{"formula": "Cl-decorated V_O near the interface between the (001) face of monoclinic HfO2 and amorphous SiO2", "case": "located in the monoclinic-phase HfO2, 0.7 Å off interface #1", "xc": "TASK", "remark": "one site in one model; the same calculation in HSE06 missed its lab check", "transition level above valence band of monoclinic HfO2 (0/-1) [eV]": 5.15}